Simulation summary

Calculations on V$_{4}$MnFe$_{2}$ in P4/mmm, #123 with r²SCAN yield a ΔE$_{f}$ of -0.09 eV per atom.
With r²SCAN, we obtain for Co$_{3}$Pd$_{9}$Te$_{8}$ in R32, #155 a ΔE$_{f}$ of -0.26 eV per atom.